DFT results

Crystal & Case & Theory & Remark & Transition level above valence band of amorphous HfO2 (+2/0) [eV] \\
\hline
missing O atom near the interface of amorphous HfO2 with amorphous Al2O3 & 5.5 Å into the amorphous HfO2 from interface 1 & TASK & one site in one model; a lower structure may be missing; the same calculation in HSE06 missed its lab check & 4.00 \\